First-principles data

We ran DFT (r2SCAN) on CuBa$_{2}$O$_{2}$Cl in R$\bar{3}$m and found that its average Bader volume of Ba is 27.4 Å³, its average Bader volume of Cu is 25.5 Å³, its average Bader volume of O is 17.7 Å³ and its average Bader volume of Cl is 34.6 Å³. We ran DFT (r2SCAN) on ScZrSb in I4/mmm and found that its average Bader volume of Sc is 13.2 Å³, its average Bader volume of Zr is 19.7 Å³ and its average Bader volume of Sb is 36.3 Å³. When the rubidium silver chloride RbAgCl$_{2}$ in Cmcm is calculated with r2SCAN+rVV10, the average Bader volume of Rb is 27.4 Å³, the average Bader volume of Ag is 23.4 Å³ and the average Bader volume of Cl is 31.7 Å³. We ran r2SCAN+rVV10 on C17H16ClN2O2P in P-1 and found that its average Bader volume of C is 11.2 Å³, its average Bader volume of H is 5.9 Å³, its average Bader volume of P is 4.1 Å³, its average Bader volume of O is 18.1 Å³, its average Bader volume of N is 14.8 Å³ and its average Bader volume of Cl is 30.5 Å³. We ran r2SCAN+rVV10 on the lanthanum platinum antimonide LaPtSb in P6$_{3}$mc and found that its average Bader volume of La is 21.8 Å³, its average Bader volume of Pt is 26.8 Å³ and its average Bader volume of Sb is 26.7 Å³. We ran DFT (r2SCAN) on the strontium zinc gallium sulfide Sr$_{5}$ZnGa$_{6}$S$_{15}$ in Ama2 and found that its average Bader volume of Sr is 19.5 Å³, its average Bader volume of Zn is 13.2 Å³, its average Bader volume of Ga is 12.2 Å³ and its average Bader volume of S is 30.3 Å³. When the europium vanadium oxide Eu$_{3}$VO$_{6}$ in Cmc2$_{1}$ is calculated with DFT (r2SCAN), the average Bader volume of Eu is 17.2 Å³, the average Bader volume of V is 8.0 Å³ and the average Bader volume of O is 15.5 Å³. When C$_{5}$H$_{4}$BrNO$_{3}$ in Pna2$_{1}$ is calculated with r2SCAN+rVV10, the average Bader volume of C is 9.3 Å³, the average Bader volume of H is 5.5 Å³, the average Bader volume of O is 15.0 Å³, the average Bader volume of N is 7.1 Å³ and the average Bader volume of Br is 34.3 Å³.